Computed values

reduced-density amorphous InGaZnO4 (ρ = 5.53 g cm⁻³), O atom (bonded to 1 In and 2 Ga at 1.88 to 2.12 Å), defect-free, quenched sample 6 by LAK on r²SCAN geometries (remark: such values missed their lab check; a learned potential made the glass) -> C_Q (e²qQ/h) of ¹⁷O 4.95 MHz
amorphous In-Ga-Zn oxide (In:Ga:Zn = 5:1:6), O atom (bonded to 3 In and 1 Ga; to 2 In, 1 Ga and 1 Zn without the defect; 2.78 Å from the defect) at an O vacancy (charge +2; the missing O was bonded to 2 In and 1 Zn; nearest metals Zn at 2.1 Å, In at 2.4 Å, In at 2.4 Å, Zn at 3.0 Å and In at 3.3 Å) by r²SCAN (remark: such values missed their lab check; a learned potential made the glass; includes a lasting rearrangement of the glass) -> C_Q (e²qQ/h) of ¹⁷O 2.37 MHz, quadrupolar asymmetry 0.87